Calculated properties

At the transition-state theory on PBEsol with r2SCAN+rVV10's prefactor level, a single adatom of Ru on Cu(111) with one quarter of its top-layer sites taken by Pb (remark: not checked against measurements; the adatom is metastable, as it's lower once it enters or rearranges the surface; functionals disagree on its spin; the added element's arrangement is assumed; the prefactor is assumed, and may be tenfold off) shows a per-path rate constant for adatom exchange with a surface atom at 25 °C of 1.6e-08 s⁻¹, a per-path rate constant for adatom exchange with a surface atom at 100 °C of 0.00019 s⁻¹, a per-path rate constant for adatom exchange with a surface atom at 250 °C of 8.0 s⁻¹ and a per-path rate constant for adatom exchange with a surface atom at 400 °C of 3000 s⁻¹.